α-cristobalite SiO2(101) with 4.9 single silanols per nm², reaction O-Zr(NMe2)2(OH)* + H2O → O-Zr(NMe2)(OH)2* + HNMe2 (co-reactant's ligand exchange; following O-H* + Zr(NMe2)4 → O-Zr(NMe2)3* + HNMe2 and then O-Zr(NMe2)3* + H2O → O-Zr(NMe2)2(OH)* + HNMe2; the grafted Zr is bonded to one O and one OH of the surface), 1.63 nm² cell by rev-vdW-DF2//r2SCAN+rVV10 (remark: not checked against measurements) => energy of adsorption of the unreacted species (exothermic taken as negative) -0.78 eV, energy of reaction ΔE_r (reactants and products both separated) -0.36 eV, reaction energy from separated reactants to separated products at the most favorable site found -0.63 eV, relative energy of the adsorbed product state before desorption (separated reactants = 0) -1.23 eV, energy change on desorption of the product molecule (adsorbed → gas) 0.87 eV
β-Si₃N₄(0001) terminated with 6.0 NH₂ and 6.0 NH groups per nm², reaction N-H* + GeH4 → N-GeH3* + H2 (first ligand exchange), lateral cell size 1.50 nm² by HSE06-D3(BJ)//r2SCAN+rVV10 with a ωB97M-V cluster correction (remark: not checked against measurements) => energy of adsorption of the unreacted species (exothermic taken as negative) -0.28 eV, energy of reaction ΔE_r (reactants and products both separated) -0.06 eV, relative energy of the adsorbed product state before desorption (separated reactants = 0) -0.13 eV, energy change on desorption of the product molecule (adsorbed → gas) 0.07 eV
(2×1)-reconstructed Ge(100) surface with each dimer atom capped by a single H, etch step (*Ge)2(*GeH)Ge(OCH3) + HF(g) → (*Ge)2GeF(OCH3) + *GeH2 (HF breaking the Ge-Ge dimer bond), 1.28 nm² slab model by RPBE//r2SCAN+rVV10 (remark: not checked against measurements) => adsorption energy of the pre-reaction complex (negative if exothermic) -0.29 eV, ΔE_rxn from isolated reactants to product -0.11 eV
hydroxylated HfO₂(1̄11) of the monoclinic phase, with 2.3 terminal and 2.3 bridging OH groups per nm², reaction O-H* + AlMeCl2 → O-AlCl2* + CH4 (first ligand exchange), lateral cell size 1.31 nm² by rev-vdW-DF2//r2SCAN+rVV10 (remark: not checked against measurements) => energy of adsorption of the unreacted species (exothermic taken as negative) -2.69 eV, energy of reaction ΔE_r (reactants and products both separated) -3.25 eV, reaction energy from separated reactants to separated products at the most favorable site found -3.43 eV, relative energy of the adsorbed product state before desorption (separated reactants = 0) -3.35 eV, energy change on desorption of the product molecule (adsorbed → gas) 0.09 eV
(2×1)-reconstructed Si(100) surface with each dimer atom capped by a single I, etch step (*Si)2(*SiI)SiI + H2O(g) → (*Si)2SiI(OH) + *SiHI (H2O breaking the Si-Si dimer bond), 1.18 nm² slab model by RPBE//r2SCAN+rVV10 (remark: not checked against measurements; includes the strain of a crowded layer) => adsorption energy of the pre-reaction complex (negative if exothermic) 0.02 eV, ΔE_rxn from isolated reactants to product 1.49 eV
surface-fluorinated α-Al₂O₃(0001), 10.2 F nm⁻², ligand transfer F* + AlCl(CH3)2 → CH3* + AlFCl(CH3), which hands CH3 to a top Al atom (originally bonded to 2 O and 2 F; already with 2 CH3 in place of as many F), A = 1.37 nm² per surface cell by RPBE//r2SCAN+rVV10 (remark: not checked against measurements; the starting surface has a lower form) => adsorption energy of the unreacted molecule (negative = exothermic) -0.56 eV, reaction energy with products still adsorbed, relative to the separated reactants 2.41 eV
otherwise H-terminated 4H-SiC(112̄0), reaction SiCl2(g) + CH3* → CH2(SiHCl2)* (insertion in a surface bond) at a surface Si atom, an adjacent C capped with H, A_cell = 1.07 nm² by HSE06-D3(BJ)//r2SCAN+rVV10 (remark: not checked against measurements) => energy of adsorption of the unreacted species (exothermic taken as negative) -0.87 eV, reaction energy ΔE_r with respect to the isolated reactants -1.97 eV